Computed values

## monoclinic HfO2 (P21/c), Na on Hf's site, net spin 1 μB at charge -2 and 0 μB at charge -3
r²SCAN results
remark: one charge is never the lowest (negative U); such values missed their lab check
effective harmonic phonon energy of the q = -2 potential energy curve in the -2/-3 configuration coordinate diagram: 26 meV
Franck–Condon shift dFC in charge state -3, from the geometry of charge state -2: 1.45 eV
electron–phonon coupling strength (Huang–Rhys factor) in charge state -3, from the geometry of charge state -2: 43
effective harmonic phonon energy of the q = -3 potential energy curve in the -2/-3 configuration coordinate diagram: 30 meV
emission bandwidth at 0 K for electron capture by a center of charge -2: 0.60 eV